First-principles data

1. Ca2BiF [P21/c], interstitial F: HSE charge-state transition level (1+/1−) referenced to the VBM 0.46 eV, charge-state transition level (1+/1−) under the CBM 1.10 eV
2. ScFeC2 [P4/nmm]: r2SCAN + spin-orbit coupling magnetocrystalline anisotropy energy per unit volume 0.14 MJ/m³, magneto-crystalline anisotropy energy E_MCA 0.035 meV per magnetic atom
3. monoclinic RbAuScTe3 [P2_1/m], 197Au Mössbauer spectrum: r2SCAN+rVV10 Au Mössbauer ΔE_Q -1.30 mm/s, electric field gradient V_zz at Au -12.2 ×10²¹ V/m², EFG asymmetry parameter η at the Au site 0.13
4. orthorhombic Fe7Co [Pmmm]: r2SCAN + spin-orbit coupling Co orbital moment for magnetization along the b axis 0.067 μ_B
5. hexagonal Ru2B3 [P6_3/mmc], electrons: r2SCAN + spin-orbit coupling (remark: The undoped crystal's own electrons and holes change the coefficient by 10 μV/K or more up to 10²¹ per cm³ at 300 K, up to 10²¹ at 600 K and up to 10²¹ at 900 K, and the second set's often at heavier doping and lower temperature too. Those values, of which some even have their sign reversed, hang on the overlap, and on giving electrons and holes the same relaxation time. r2SCAN can close a real gap) 900 K Seebeck coefficient when doped to 1e+18 carriers per cubic centimeter 6 μV/K, 900 K Seebeck coefficient when doped to 1e+19 carriers per cubic centimeter 6 μV/K, 900 K Seebeck coefficient when doped to 1e+20 carriers per cubic centimeter 6 μV/K
6. orthorhombic GdAu [Cmcm]: r²SCAN abs(C_Q) for Au 251 MHz, Au NQR frequency ν_NQR (highest line) 126 MHz
7. triclinic Sc(NH3)Br3 [P-1], electrons: HSE06 + spin-orbit coupling peak thermoelectric power factor per relaxation time at 600 K 7.1 ×10¹⁰ W/(m K² s), peak thermoelectric power factor per relaxation time at 900 K 7.2 ×10¹⁰ W/(m K² s)
8. Mn3Pd4Pt [Cmmm]: r²SCAN electric field gradient V_zz at Pt 5.73 ×10²¹ V/m², EFG asymmetry parameter η at the Pt site 0.92
9. hexagonal LuAuGe [P6_3mc], 197Au Mössbauer spectrum: r²SCAN Au Mössbauer ΔE_Q 1.05 mm/s, electric field gradient V_zz at Au 9.86 ×10²¹ V/m², EFG asymmetry parameter η at the Au site 0.00
10. film of tetragonal Pb2ZrTiO6(110) [perovskite (100)] on orthorhombic SiSe2(010): r2SCAN+rVV10 with HSE06 band edges (remark: this method missed its lab check) E_c(Pb2ZrTiO6) - E_c(SiSe2) 1.70 eV
11. monoclinic KCoIrCl6 [C2], 193Ir Mössbauer spectrum: r2SCAN+rVV10 Ir Mössbauer ΔE_Q 0.31 mm/s, electric field gradient V_zz at Ir 2.03 ×10²¹ V/m², EFG asymmetry parameter η at the Ir site 0.15
12. orthorhombic V2RuIr [Immm]: r²SCAN EFG asymmetry parameter η at the Ru site 0.81
13. orthorhombic RhAuGa4 [Imma]: r²SCAN electric field gradient V_zz at Au -11.6 ×10²¹ V/m², EFG asymmetry parameter η at the Au site 0.06, abs(C_Q) for Au 153 MHz, Au NQR frequency ν_NQR (highest line) 76.4 MHz
14. monoclinic Ba4AuI2Br [P2/m], 197Au Mössbauer spectrum: r2SCAN+rVV10 Au Mössbauer ΔE_Q -0.39 mm/s, electric field gradient V_zz at Au -3.25 ×10²¹ V/m², EFG asymmetry parameter η at the Au site 0.95
15. trigonal ZnS [P3m1], holes: r2SCAN + spin-orbit coupling 600 K Seebeck coefficient when doped to 1e+18 carriers per cubic centimeter 674 μV/K, 600 K Seebeck coefficient when doped to 1e+19 carriers per cubic centimeter 476 μV/K, 600 K Seebeck coefficient when doped to 1e+20 carriers per cubic centimeter 283 μV/K, 600 K Seebeck coefficient when doped to 1e+21 carriers per cubic centimeter 115 μV/K
16. orthorhombic TlP5 [Pmc2_1]: r2SCAN + spin-orbit coupling (remark: The undoped crystal's own electrons and holes change the coefficient by 10 μV/K or more up to 10¹⁸ per cm³ at 900 K, and the second set's often at heavier doping and lower temperature too. Those values hang on the gap, and on giving electrons and holes the same relaxation time. r2SCAN usually makes a gap too narrow. HSE06 gives these bands a gap of 1.67 eV) undoped a-axis Seebeck coefficient at 600 K 327 μV/K, b-axis Seebeck coefficient α_b (undoped, T = 600 K) -387 μV/K, thermopower S (undoped, c direction, 600 K) -960 μV/K